Computed values

Formula	Space group	Case	Theory	Result
MoWSO₃	-	2D form	PET-MAD-S 1.6 (machine-learned potential)	enthalpy of mixing from the two-dimensional end members WMoO₄ and WMoS₄ of the same structure type 24.12 meV/atom
intermetallic Ni₂Cu(11-20) surface	P-3m1, #164	slab thickness = 5.0 Å	GGA-PBE	spin polarization near the Fermi level -75.92 %; largest on-site spin moment 0.648 Bohr magnetons